Computed values

Q: What does r2SCAN molecular dynamics give for the recoil ejection of Si2HF3 from the surface of hydrogen-terminated silicon (111) surface (one H per topmost atom) after uptake of 2.6 HF per square nanometer (1.15 nm² cell, 0 K, one simulation of a 15.97 eV kick along the outward normal to the whole Si₂HF₃ unit, which is anchored by 2 Si-Si bonds and whose Si sits 2.96 Å below the top atom)?
A: The potential energy gained by the system at time 80.8 fs is 7.42 eV.

Q: What does r2SCAN molecular dynamics give for one impact of a neutral 25 eV Xe atom on adsorbate-free TiN(100) (along the surface normal, projectile path 1.08 Å from N at the top and 1.12 Å from Ti 0.2 Å down from the top, 0 K slab, depths from the highest atom of the host, negative above it) (remark: one trajectory, not a mean)?
A: The potential energy gained by the system at time 1.3 fs is -0.05 eV, the potential energy gained by the system at time 11.6 fs is -0.07 eV, the potential energy gained by the system at time 22.3 fs is 0.05 eV, the potential energy gained by the system at time 33.1 fs is 0.99 eV, the potential energy gained by the system at time 44.4 fs is 5.08 eV and the potential energy gained by the system at time 55 fs is 11.06 eV.

Task: estimate the r2SCAN molecular dynamics result for the recoil ejection of MoH from the surface of (110)-oriented molybdenum with 3.6 × 10¹⁴ hydrogen atoms/cm² added to its bare surface (collective kick of the MoH unit (shared ligands in) along the surface normal, outward, 10 Mo–Mo and 2 H–Mo bonds to the surface, Mo at −1.07 Å relative to the highest atom, 0.84 nm² cell, 0 K, one 8.011 eV trajectory).
Answer: potential energy gained by the system at time 143.49 fs 7.01 eV, potential energy gained by the system at time 189.5 fs 7.22 eV and potential energy gained by the system at time 242.23 fs 7.44 eV

Q: What does r2SCAN molecular dynamics give for the recoil ejection of O from the surface of rearranged form of bare monoclinic HfO2(001) (kick along the outward normal to the O atom, which has 3 O-Hf bonds to the surface and lies 1.59 Å below the highest atom, 1.06 nm² cell at 0 K, one trajectory after a recoil of 12.32 eV)?
A: The potential energy gained by the system at time 4.47 fs is 0.86 eV, the potential energy gained by the system at time 9.2 fs is 2.42 eV, the potential energy gained by the system at time 13.49 fs is 4.18 eV, the potential energy gained by the system at time 19.48 fs is 6.39 eV, the potential energy gained by the system at time 26.45 fs is 7.60 eV and the potential energy gained by the system at time 33.08 fs is 8.41 eV.

Task: estimate the r2SCAN molecular dynamics result for one impact of a neutral 25 eV Ar atom on α-quartz SiO₂(0001) with 9.7 geminal silanols per nm² after 9.7 OH per nm² were exchanged for F (at normal incidence onto a 0 K slab, aimed 0.1 Å from the highest Si, flight line 0.91 Å from F (1.3 Å above the top) and 0.10 Å from Si (at the top), depth below the top host atom, heights above it negative) (remark: the total energy wasn't well conserved; one trajectory, not a mean).
Answer: potential energy gained by the system at time 63.9 fs 14.31 eV, potential energy gained by the system at time 127.5 fs 13.37 eV, potential energy gained by the system at time 210.1 fs 11.42 eV, potential energy gained by the system at time 251.5 fs 9.25 eV, potential energy gained by the system at time 334.7 fs 7.00 eV and potential energy gained by the system at time 376.5 fs 6.03 eV